{"compound": "amorphous InGaZnO4 (cooled at 270 K/ps)", "system": "Zn atom (bonded to 4 O; 3.34 Å from the defect) at interstitial H (charge -1; as H on metal; nearest metals Zn at 1.6 Å, Ga at 2.4 Å, Ga at 2.6 Å, Zn at 3.3 Å and Zn at 3.4 Å)", "method": "HSE06 on r²SCAN geometries", "remark": "such values missed their lab check; a learned potential made the glass; usually not the lowest form at this charge; includes a lasting rearrangement of the glass", "C_Q (e²qQ/h) of ⁶⁷Zn [MHz]": 29.3}